Within HSE06, the V_La–N_O complex in A-lanthanum sesquioxide (charge +1, spin 1/2, on the O site with 4 La at a mean 2.39 Å, about C1 symmetry, nucleus: O with 1 N at 1.36 Å and 3 La at 2.59 to 2.67 Å, 1.36 Å from the atom with the most spin) is found to have an isotropic ¹⁷O hyperfine coupling a of -18.2 MHz, an axial ¹⁷O hyperfine coupling b (A∥ = a + 2b) of -29.2 MHz, a quadrupole coupling eQVzz/h of ¹⁷O of -11.5 MHz, a field-gradient asymmetry η of 0.34, a net spin on the atom (in its Voronoi cell) of 0.163 electrons and a net s spin on the atom (in its PAW sphere) of 0.003 electrons. A surface Ti atom (bonded to 5 N, and to N of the adsorbate; level with the adsorbate-free surface's top heavy atom; one of 3 alike) beside intact adsorbed Ta(NMe2)5 on bare, unpassivated (100) TiN (coverage 0.86 per nm²) was studied in r²SCAN on r²SCAN+rVV10 geometries, where its Bader charge of Ti (ground state) equals 1.85 e, its Bader charge of Ti (with the core hole, counting its charge) equals 1.48 e and its range of the initial-state Ti 2p3/2 shifts over the like atoms (highest less lowest) equals 0.19 eV. a free-standing (101) film of 8 cation layers cut from monoclinic (P21/c) Hf0.5Zr0.5O2 (Hf and Zr in alternate planes, bare) was studied in r²SCAN+rVV10 (remark: not checked against measurements), where its surface stress along the cell's 5.21 Å edge (positive if tensile) equals 1.53 N/m, its surface stress perpendicular to the cell's 5.21 Å edge (positive if tensile) equals -0.60 N/m and its magnitude of the shear surface stress along the cell's 5.21 Å edge equals 0.02 N/m. An O atom (neighbours Ga at 1.83 Å (which has 4 O), Ga at 1.85 Å (4 O), Zn at 1.97 Å (4 O)) in a-InGaZnO4 obtained at a quenching rate of 3 K ps⁻¹ (defect-free, quenched sample 3, 1 eV broadening, energy scale calibrated to ZnO's measured peak) was studied in LAK with a full core hole on r²SCAN geometries (remark: such values missed their lab check; a learned potential made the glass), where its onset of the O K-edge absorption (where the cross-section reaches 0.25 Mb) equals 532.79 eV, its centroid of the O K-edge absorption (over 528 to 548 eV) equals 538.70 eV, its peak energy of the O K-edge absorption (1st of 3 peaks) equals 535.1 eV, its peak energy of the O K-edge absorption (2nd of 3 peaks) equals 542.2 eV and its peak energy of the O K-edge absorption (3rd of 3 peaks) equals 545.0 eV. The reaction N-[C4H8O]* + Hf(OtBu)4 → N-Hf(OtBu)3* + [C4H8O]OtBu* (Hf(OtBu)4 = tetrakis(tert-butoxo)hafnium) at a full inhibitor layer of butanal (bound by butanal → C4H8O*; 0.9 per nm²) on amorphous Si3N4 with 4.3 NH2 and 4.3 NH per nm² (1.16 nm² cell) was studied in rev-vdW-DF2//r²SCAN+rVV10 (remark: not checked against measurements; a higher saddle may lie on the way; an unconfirmed saddle; its edge-sharing tetrahedra may be unusually reactive; one patch of a glass that a learned potential made; the slab has a lower form), where its transition-state energy (relative to the separated reactants) equals 1.43 eV. Nb_Si in 4H-carborundum (on the quasi-cubic site of Si, net spin 0 μB at charge +1 and 1 μB at charge 0) was studied in HSE06 (remark: such energies were too low in their lab check), where its vertical emission energy if radiative (electron capture at charge +1) equals 0.70 eV, its vertical photoionization energy (electron release from charge 0) equals 1.42 eV, its vertical emission energy if radiative (hole capture at charge 0) equals 1.72 eV and its vertical photoionization energy (hole release from charge +1) equals 2.44 eV. A C atom (bonded to 3 H and N; one of 2 alike) of intact adsorbed HNMe2 on dehydrated amorphous SiO2 with strained, exposed Si sites and 1.4 free OH/nm² (coverage 0.69 per nm²) was studied in r²SCAN+rVV10 (remark: one small patch, and a learned potential made the glass; the surface is metastable, as it has a lower form), where its bond length C-H equals 1.09 Å, its bond length C-N equals 1.49 Å and its height above the adsorbate-free surface's top heavy atom equals 0.8 Å. A Ga atom (neighbours O at 1.80, 1.83, 1.85 and 1.90 Å; nearest metal Ga at 3.00 Å) in a-InGaZnO (In:Ga:Zn = 2:2:1) (defect-free, quenched sample 4) was studied in r2SCAN (remark: not checked against measurements; a learned potential made the glass), where its initial-state Ga 1s binding-energy shift (relative to its element's mean in the defect-free film) equals -0.09 eV. Within r2SCAN, Al-doped, O-deficient tetragonal HfO2 (P42/nmc) with Al on 6.25% of cation sites and compensating vacancies on 1.56% of O sites (stress-free, one quasi-random Hf30Al2O63 cell) (remark: the same calculation in r2SCAN+rVV10 missed its lab check; the tetragonal cell is distorted, and is tetragonal only on average) is found to have an energy relative to the polar Pca21 phase of 18.9 meV per formula unit. Within BEEF-vdW on rescaled rev-vdW-DF2 geometries, subsurface interstitial O under the ferromagnetic Ni(111) surface (2.1 O atoms/nm², most stable site up to 2.15 Å deep) (remark: the same calculation in rev-vdW-DF2 missed its lab check on pure metals) is found to have an absorption energy (O taken from gaseous H2O minus H2, negative if exothermic) of 2.45 eV and an energy relative to O on the surface of 2.34 eV. gaseous MnCp2 (name: bis(cyclopentadienyl)manganese) was studied in ωB97M-V//ωB97X-D3(BJ) (remark: a ground state's spin is unsure), where its Mn 3d share of the orbital emptied by vertical ionization equals 91 % and its root-mean-square radius of the orbital emptied by vertical ionization equals 1.1 Å. gaseous WHCl3 (name: trichlorohydridotungsten) was studied in ωB97M-V//ωB97X-D3(BJ), where its W 5d share of the extra electron's orbital in the relaxed anion equals 70 %, its Cl 3p share of the extra electron's orbital in the relaxed anion equals 22 % and its root-mean-square radius of the extra electron's orbital in the relaxed anion equals 1.7 Å. Within r2SCAN, S at the Cu/β-Si3N4 coincidence phase boundary, (111) plane of Cu against (0001) plane of β-Si3N4 (most stable interstitial site, one solute atom per 0.50 nm², matched at 9:1 surface cells, rotated by 0°, Si3N4 strained by -0.3% and -0.3%) (remark: not checked against measurements; an idealized interface, with no sites tried inside the Si3N4) is found to have a segregation energy from a substitutional site in bulk Cu (negative if bound) of -0.69 eV. AlMe2Cl adsorbed on GaN(0001), with three F for every four top Ga atoms (coverage 0.95 per nm², intact) was studied in r²SCAN+rVV10 (remark: the slab has an unscreened polarization field; at best metastable, as a reacted form is lower in r2SCAN+rVV10; a bond of the surface opens), where its shortest bond from adsorbate Cl to surface Ga equals 2.31 Å, its shortest bond from adsorbate C to surface Ga equals 2.03 Å, its shortest bond from adsorbate Al to surface F equals 1.74 Å, its largest change in Al-C bond length on adsorption equals 0.135 Å, its largest change in Al-Cl bond length on adsorption equals 0.135 Å and its largest change in C-H bond length on adsorption equals 0.015 Å. Within scalar-relativistic PBE0, the isolated neutral Br–Mo diatomic system (lowest electronic state found, head-on collision, by centre-of-mass energy) (remark: not checked against measurements) is found to have a distance of closest approach (at 1000 eV) of 0.633 Å and a distance of closest approach (at 3000 eV) of 0.4561 Å. the gas-phase reaction NHCl2 → NHCl + Cl was studied in ωB97M-V//PBE0-D3(BJ) (remark: not checked against measurements), where its bond dissociation enthalpy at 298 K equals 201.2 kJ/mol, its Gibbs energy of reaction at 298 K and 1 bar equals 162 kJ/mol, its Gibbs energy of reaction at 500 K and 1 bar equals 135 kJ/mol and its Gibbs energy of reaction at 700 K and 1 bar equals 108 kJ/mol.